DFT results

Formula	System	Theory	Remark	Quadrupole coupling C_Q of ¹⁷O [MHz]
amorphous Ga-Zn oxide (Ga:Zn = 5:1)	O atom (bonded to 3 Ga; 2.09 Å from the defect) at an O vacancy holding two H (charge 0; as two H on metals; the missing O was bonded to 3 Ga; nearest metals Ga at 1.7 Å, Ga at 1.9 Å, Ga at 2.0 Å, Ga at 3.2 Å and Zn at 3.2 Å)	LAK on r2SCAN geometries	such values missed their lab check; a learned potential made the glass; includes a lasting rearrangement of the glass	3.03